Compound  Space group  Case  Theory  ⟨d(Al–O)⟩ over 4 O neighbors of the defect Al [Å]  ⟨d(Mg–O)⟩ over 4 O neighbors of the defect Mg [Å]
wurtzite zinc(II) oxide  P6$_{3}$mc  Mg–Al complex (Mg$_{Zn}$–Al$_{Zn}$), q = +1, point group Cs  RPBE at r2SCAN's lattice  1.791  1.958